| Formula | Space group | System | Method | Remark | ΔEf [eV/atom] | expt. |
|---|---|---|---|---|---|---|
| tetragonal LiScMn2O4 | P4/mmm | - | optB88-vdW | not the ground state; doubtful: it includes the strain energy of another functional's geometry | -2.38 | - |
| Zr2VCN2 | P3m1 | - | DFT (PBE) | - | -1.25 | - |
| rhombohedral ordered Cd0.75Hg0.25Se | R3m | - | PET-OMAD-S (machine-learned potential) | - | -0.47 | - |
| WMoSe4 | P3m1 | - | rVV10 | - | -0.30 | - |
| tetragonal Cd2ZnSSe2 | I-4m2 | - | r2SCAN meta-GGA | - | -0.80 | - |
| Al3PAs2 | Imm2 | - | DFT-LDA | - | -0.54 | - |
| In2AlNAs2 | P3m1 | - | DFT (PBEsol) | - | -0.06 | - |
| orthorhombic TaNbTi2Al12 | Pmmm | - | PET-OMat-S (machine-learned potential) | - | -0.38 | - |
| orthorhombic SnGe3S2Se2 | Imm2 | - | DFT-LDA | doubtful: it includes the strain energy of another functional's geometry | -0.30 | - |
| trigonal TaWCN | P3m1 | - | SCAN | doubtful: it includes the strain energy of another functional's geometry | -0.62 | - |
| tetragonal LaAgCoGe2 | I-4m2 | - | DFT (PBEsol) | - | -0.45 | - |
| As2S3 | - | freestanding sheet | revPBE+D3 | - | -0.09 | - |
| cubic MnS2 | Fd-3m | - | DFT (PBEsol) | - | -0.59 | MnS2 (hauerite, Pa-3): formation enthalpy -223.8 kJ/mol (298 K) |
| rhombohedral ordered Hf0.75Ti0.25N | R-3m | - | PET-OMat-S (machine-learned potential) | - | -1.79 | - |
| trigonal Al3P2As | P3m1 | - | MACE-MPA-0 (machine-learned potential) | - | -0.58 | - |
| rhombohedral ZnSnSeTe | R3m | - | SevenNet-l3i5 (machine-learned potential) | doubtful: it relaxed to a cell whose proportions differ from the given one's by over 8% | -0.33 | - |
| monoclinic Ba2CaV3O9 | C2/m | - | PBE+U | - | -2.84 | - |
| tetragonal Cu2NBr | P-4m2 | - | DFT (PBEsol) | - | 0.35 | - |
| trigonal TiWN | P31m | - | r2SCAN meta-GGA | doubtful: it includes the strain energy of another functional's geometry | -0.94 | - |
| Sr3GeTe | P3m1 | - | MACE-MPA-0 (machine-learned potential) | - | -0.83 | - |
| rhombohedral NbSiC2 | R3m | - | DFT-LDA | doubtful: it includes the strain energy of another functional's geometry | 0.14 | - |
| hexagonal HfSiC2 | P6_3mc | - | DFT (PBE) | doubtful: it includes the strain energy of another functional's geometry | -0.02 | - |
| hexagonal Pd3Ir3GeSi2 | P-6 | - | RPBE | doubtful: it includes the strain energy of another functional's geometry | -0.39 | - |
| PtMoS2Te2 | P3m1 | - | r2SCAN+rVV10 | - | -0.26 | - |